Calculated properties

orthorhombic Fe14GaGe (space group Cmmm), point defect V_Fe^0 (site 2 of 6), 32-atom supercell, elemental reference states; DFT (PBEsol); formation energy: 2.45 eV
trigonal Y3Sc3IrTe2 (space group P31m), point defect V_Sc^0, 27-atom supercell, elemental reference states; BLYP (remark: doubtful: it includes the strain energy of another functional's geometry); formation energy: 0.86 eV
rhombohedral Na2LiRhCl6 (space group R3), point defect Rh_i^0, 30-atom supercell, elemental reference states; hybrid DFT (HSE06) (remark: doubtful: it includes the strain energy of another functional's geometry); formation energy: 1.59 eV
Au14CuGe (space group Amm2), neutral Au vacancy (site 1 of 7), 32-atom cell, from the pure elements; hybrid DFT (HSE06) (remark: doubtful: it includes the strain energy of another functional's geometry); formation energy: 0.60 eV